First-principles data

Task: estimate the HSE06 on r2SCAN geometries result for an O atom (bonded to 1 In, 1 Ga and 1 Zn at 1.82 to 2.18 Å) in amorphous mixed oxide of indium, gallium and zinc in the atomic proportions 2:1:1 (non-defective cell, melt-quench realization 1) (remark: such values missed their lab check; a learned potential made the glass).
Answer: ¹⁷O C_Q 5.04 MHz

Q: What does HSE give for sulfur replacing oxygen in B1 magnesia (minimum-energy configuration at every charge state) (remark: the supercell may bias an open shell's anisotropy; not checked against measurements)?
A: The ε(+1/0) − E_VBM at ΔV/V = -1.5% (hydrostatic) is 0.620 eV, the ε(+1/0) − E_VBM at ΔV/V = +1.5% (hydrostatic) is 0.598 eV, the (+1/0) transition level above the valence band maximum under -2% biaxial (001) in-plane strain, for the lowest-energy orientation is 0.583 eV, the (+1/0) charge transition level above the VBM at -1% strain under uniaxial stress along [110], most favorable defect orientation is 0.634 eV and the (+1/0) charge transition level above the VBM at +1% strain under uniaxial stress along [110], most favorable defect orientation is 0.606 eV.

Q: What does r2SCAN+rVV10 give for the reaction GeH4(g) + Cl* → H* + GeH3Cl(g) (exchange with a surface group; the two bonds swap partners) at a surface Si atom on Cl-covered Si(001)-2×1, with one P atom just under the site (2.36 nm² cell) (remark: not checked against measurements)?
A: The adsorption energy of the reactant before it reacts (negative values mean binding) is -0.14 eV, the ΔE_rxn from the separated reactants to the separated products is 0.27 eV and the energy of reaction from isolated reactants to adsorbed products, before any product desorbs is 0.38 eV.

Task: estimate the r²SCAN result for HfO2/Si(001) interface with a nearby oxygen vacancy (3.8 Å inside amorphous HfO2 from interface 1 between HfO2 and the upper (001) surface of Si, 4-fold Hf-coordinated site) (remark: one site in one model; shallow levels aren't counted; a lower structure may be missing).
Answer: equilibrium charge state for any Fermi level position in the Si gap 2 e

Q: What does r²SCAN give for an In atom (with a share of the trapped electrons; neighbours O at 2.05, 2.20, 2.30 and 2.50 Å; nearest metal In at 2.90 Å; 3.86 Å from the defect) at interstitial H (charge -1; as a hydroxyl; nearest metals In at 2.7 Å, In at 2.9 Å, In at 2.9 Å, In at 3.0 Å and In at 3.2 Å) in amorphous-phase In2O3 (remark: a learned potential made the glass; the structure isn't a minimum in HSE06; it may ionize in a larger cell; metals trap two of the electrons, and in HSE06 such forms are almost never as stable as charge +1; includes a lasting rearrangement of the glass)?
A: The change in s-orbital occupation in the atomic sphere relative to the same atom in the defect-free structure is 0.14.

Task: estimate the r2SCAN+rVV10 result for a gain peak (mostly the O-H stretch of OH bonded to two Al and Hf) in the infrared difference spectrum (after less before, reacting groups only, field normal to the surface, 20 cm-1 line width) of the step O-H* + Hf(OMe)4 → O-Hf(OMe)3* + MeOH on hydroxylated alpha-Al2O3 (0001) carrying 15.3 × 10¹⁴ bridging OH/cm² (lateral cell size 1.4 nm²) (remark: such values missed their lab check in r2SCAN+rVV10; the product may have lower forms).
Answer: harmonic frequency 3710 cm-1

Q: What does B3LYP-D4/C-PCM with no outer waters give for [Cr(C2H4O7P2)(H2O)4]⁻(aq) (octahedral, quartet, ligand bound by 2 phosphoryl O, protonated at alcohol O; ligand, in any protonation state: 1-hydroxyethane-1,1-diphosphonate)?
A: The maximum harmonic vibrational wavenumber is 3808 cm-1.

Task: estimate the r²SCAN result for Cu substituting for Ru at the Σ7 (321)[-111] symmetric tilt grain boundary in CsCl-type RuAl (substituting for Ru 2.9 Å from the boundary plane, one solute atom per 1.00 nm²) (remark: not checked against measurements).
Answer: bulk-to-segregation-site energy difference for the solute, substitutional in bulk RuAl as reference (negative = exothermic segregation) 0.12 eV

Task: estimate the r2SCAN+rVV10 with PBEsol's Born charges and ε∞ result for Al-doped rutile TiO2 with 2 Al replacing Ti and 1 O vacancy per 12 formula units (one quasi-random cell, stress-free, space group P1, the ideal rutile cell's axes a ≤ b, single domain at 0 K and fixed strain) (remark: this method missed its lab check; the cell is polar, so this may be a frozen ferroelectric's response; undoped rutile TiO2 comes out much too soft).
Answer: large-signal permittivity along c over ±1 MV/cm 125, P(1 MV/cm) − P(0) along c in the stiffer sense 10.71 μC cm⁻², charged energy density at 1 MV/cm along c, in the less polarisable sense 5.10 J/cm³, field-induced polarization at 1 MV/cm along c (softer field polarity) 11.33 μC cm⁻² and electrostatic energy density stored under a field of 1 MV/cm applied in the softer sense of the c axis 5.43 J/cm³

Q: What does HSE06 on r2SCAN+rVV10 geometries give for Hf0.5Zr0.5O2:Ca (Pca2₁, 6.25% cation-site substitution, 3.12% of O sites vacant for charge balance) (cell relaxed to zero stress, single Hf15Zr15Ca2O62 SQS, lowest-energy polarization inversion path found with no imposed uniformity, 32 f.u.)?
A: The theoretical band gap Eg (at the transition state) is 5.2 eV.

Task: estimate the r2SCAN-D4/SMD//B3LYP-D4 with no outer waters result for the aqueous conversion of [Hf(H2PO2)(OH)3(H2O)2] (distorted octahedral, singlet, ligand bound by 1 O) to [Hf(H2PO2)(OH)3(H2O)] (trigonal bipyramidal, singlet, ligand bound by 1 O) (balanced by liquid water; ligand, in any protonation state: hypophosphite) (remark: not checked against measurements).
Answer: standard ΔG at 25 °C 21.2 kJ mol⁻¹

Task: estimate the rev-vdW-DF2 result for AlH2F* on Al/Ni-terminated NiAl(110).
Answer: nearest surface Ni distance from adsorbate Al 2.44 Å, shortest bond between an Al atom of the adsorbate and an Al atom of the surface 2.76 Å, nearest surface Al distance from adsorbate F 1.91 Å, nearest surface Ni distance from adsorbate H 1.56 Å, Al–F bond length in the adsorbate 1.82 Å and d_max(Al-H) within the adsorbate 1.86 Å

Task: estimate the LAK on r2SCAN geometries result for a Ga atom (bonded to 4 O; 3.69 Å from the defect) at an O vacancy holding one H (charge +1; as H on metal; the missing O was bonded to 3 In and 1 Zn; nearest metals In at 1.8 Å, In at 2.5 Å, In at 2.8 Å, In at 2.9 Å and Zn at 3.0 Å) in amorphous InGaZnO4 of low density (5.53 g/cm³) (remark: such values missed their lab check; a learned potential made the glass).
Answer: ⁷¹Ga QCC (C_Q) 23.7 MHz

Task: estimate the DD-PBE0 on HSE06 geometries result for substitutional cobalt in diamond cubic silicon (charge -1, spin 1, about Cs symmetry, nucleus: Co with 4 Si at 2.31 to 2.33 Å, part of the defect and with the most spin).
Answer: Voronoi spin population of the atom 1.496 electrons

Task: estimate the rev-vdW-DF2//r2SCAN+rVV10 result for the reaction [C5H5N]* + Ru(dmbd)(CO)3 → [C5H5N]Ru(dmbd)(CO)2* + CO (Ru(dmbd)(CO)3 = tricarbonyl(2,3-dimethylbutadiene)ruthenium) at a full inhibitor layer of pyridine (bound by pyridine → pyridine*; 2.5 per nm²) on bare Ru(0001) slab (lateral cell area: 1.57 nm²) (remark: not checked against measurements).
Answer: ΔE_rxn (separated reactants → adsorbed products) 0.76 eV and ΔE_rxn (separated reactants → separated products) 0.97 eV

Q: What does PBE0-D3(BJ)//ωB97X-D3(BJ) give for the gas-phase ion-pair formation e⁻ + CaH → Ca⁺ + H⁻ + e⁻ (remark: not checked against measurements)?
A: The thermodynamic threshold energy at 0 K is 7.22 eV.

Task: estimate the B3LYP-D4/C-PCM with no outer waters result for the aqueous species MoF6²⁻ (octahedral, spin multiplicity 3).
Answer: vibrational zero-point energy 24.1 kJ mol⁻¹, harmonic wavenumber of the symmetric Mo–ligand stretch 568 cm-1 and CN(Mo) 6

Task: estimate the ωB97M-V//ωB97X-D3(BJ) result for the gas-phase dissociation Si(NMe2)(OMe)3⁺ → Si(OMe)3 + NMe2⁺ (remark: not checked against measurements; a ground state's spin is unsure; the ion is taken intact, though it has a lower isomer).
Answer: dissociation energy D_0 5.59 eV

Task: estimate the CCSD(T)//ωB97X-D3(BJ) result for the gas-phase DEA reaction CH4 + e⁻ → CH3 + H⁻ (remark: not checked against measurements).
Answer: thermodynamic threshold energy at 0 K 3.71 eV

Task: estimate the HISS result for the dangling orbital on arsenic coordinated by two Ga and one Al in the vicinity of the interface that Al2O3 forms with the As-terminated (001) surface of GaAs (1.0 Å into the GaAs from interface 2, the lower As-terminated (001) face of GaAs against Al2O3, Fermi level at the VBM of GaAs, against H2 molecules) (remark: one site in one model; not checked against measurements).
Answer: formation energy of the defect in charge state +1 relative to the same site passivated by hydrogen -1.17 eV and formation energy of the defect in charge state -1 relative to the same site passivated by hydrogen 1.35 eV

Task: estimate the ωB97M-V//r2SCAN+rVV10 result for SF6 adsorbed at the fluorinated (-111) face of monoclinic ZrO2, 18.0 F per square nanometre (0.75 intact molecules per nm²) (remark: not checked against measurements; the surface is metastable, as it has a lower form).
Answer: binding energy to the surface (negative if bound) -0.34 eV

Q: What does optB88-vdW//rev-vdW-DF2 give for the ligand dissociation step Rh(acac)2* → Rh(acac)* + acac* over Rh(211) (acac: acetylacetonate) (remark: the same calculation in rev-vdW-DF2 missed its lab check)?
A: The activation barrier relative to the adsorbed reactant is 0.33 eV.

Q: What does rev-vdW-DF2 give for the reaction CH3N* → CH3* + N* on Mo(111) (remark: this method missed its lab check)?
A: The activation barrier relative to the adsorbed reactant is 1.03 eV.

Q: What does DD-r2SCAN give for Cr on La's site in hexagonal La2O3 (P-3m1) (in its lowest form at each charge) (remark: the supercell may bias an open shell's anisotropy; not checked against measurements)?
A: The gradient of formation energy against tensile biaxial strain, (001) plane, charge +1, p-type limit (EF at VBM) is 217 meV/% and the ∂E_form/∂ε for [100] uniaxial loading with free lateral relaxation, tensile strain positive, charge +1, Fermi energy at the VBM is 42 meV/%.

Task: estimate the ωB97X-D3(BJ) result for the transition state of the gas-phase oxidative addition Ru(CH3)Cp(CO) + SiH2Cl2 → Ru(SiH2Cl)(CH3)CpCl(CO) (singlet PES).
Answer: breaking Si–Cl bond length 2.14 Å, order of the breaking silicon-chlorine bond from Mayer analysis 0.87, r_Ru–Si (forming bond) 2.70 Å, Mayer bond index for the forming Ru-Si bond 0.35, r_Ru–Cl (forming bond) 2.42 Å and Mayer bond index for the forming Ru-Cl bond 0.51

Q: What does r2SCAN + harmonic transition-state theory give for defect-free O site near the all-amorphous interface of Al2O3 on InGa3Zn2O8 (4.0 Å into the amorphous InGa3Zn2O8 from interface 1, total charge +1, reaction: O-H → H on another O, sought towards the channel's middle) (remark: one path at one site in one model; the products have a lower arrangement; only H's modes are counted, with one too many at the saddle; no tunnelling; not checked against measurements)?
A: The KIE (kH/kD) of the reverse reaction at 125 °C is 0.9 and the KIE (kH/kD) of the reverse reaction at 400 °C is 0.9.

Q: What does PBEsol ΔSCF on r2SCAN+rVV10 geometries give for a C atom (bonded to 3 H and S) of intact adsorbed MeSO3H on hydroxylated monoclinic HfO2(-111) surface (2.3 terminal OH/nm², 2.3 bridging OH/nm²) (adsorbate coverage of 0.76 per nm²) (remark: its lab check passed, but had no case like this; at best metastable, as a reacted form is lower)?
A: The C 1s BE (vs. E_vac of the adsorbate-free surface, one-point calibration to experiment) is 292.12 eV.

Task: estimate the r²SCAN result for an O vacancy in amorphous In-Zn oxide (In:Zn = 1:5) (150-atom sample no. 5, Fermi level at the conduction band minimum, against ½O2) (remark: a learned potential made the glass; not checked against measurements).
Answer: formation energy of the most stable site plus percolation barrier for migration, charge +2 3.21 eV

Q: What does RPBE//rev-vdW-DF2 give for CH3N(CH3)CH2CHN(CH)CH3* on Al/Co-terminated CoAl(110) (remark: the same calculation in rev-vdW-DF2 missed its lab check)?
A: The E_form (ref. CH4(g), NH3(g), H2(g)) is 8.07 eV.

Q: What does r²SCAN give for a Zn atom (bonded to 4 O at 1.91 to 2.04 Å) (the lower in coupling of 2 such) in amorphous mixed oxide of indium, gallium and zinc in the atomic proportions 1:1:4 (non-defective cell, melt-quench realization 3) (remark: such values missed their lab check; a learned potential made the glass)?
A: The zinc-67 quadrupolar coupling C_Q is 14.4 MHz and the η (EFG) is 0.88.

Task: estimate the binary-encounter-Bethe (BEB) theory on Hartree-Fock orbitals with an ωB97M-V threshold result for gaseous Si(allyl)Me3 (name: (allyl)trimethylsilane) (remark: not checked against measurements).
Answer: total ionization cross section at an incident electron energy of 10 eV 0.213 Å², total ionization cross section at an incident electron energy of 12 eV 0.671 Å², total ionization cross section at an incident electron energy of 15 eV 2.24 Å², total ionization cross section at an incident electron energy of 20 eV 6.64 Å², total ionization cross section at an incident electron energy of 30 eV 13.1 Å² and total ionization cross section at an incident electron energy of 50 eV 18.3 Å²

Task: estimate the ωB97M-V/SMD//B3LYP-D4 with no outer waters result for the reaction [Bi(H2O)8]³⁺ + C3H4N2 ⇌ [Bi(C3H4N2)(H2O)7]³⁺ + H2O in aqueous solution (ligand, in any protonation state: pyrazole) (remark: this method missed its lab check; the method's mean absolute error on like measurements is 8.1 log units).
Answer: log K for binding at 25 °C 0.8 and ΔG°_rxn(25 °C) -4.8 kJ mol⁻¹